First-principles data

## Sr2CaBN3 (110) (#123)
r2SCAN meta-GGA results
ionization potential: 2.6 eV

## Li2CuSb (110) (#216)
r2SCAN+rVV10 results
ionization potential: 3.4 eV

## Y4Ga2O9 (20-1) (#14)
r2SCAN meta-GGA results
ionization potential: 5.5 eV

## Al2GeTe (110) (#122)
r2SCAN+rVV10 results
ionization potential: 5.0 eV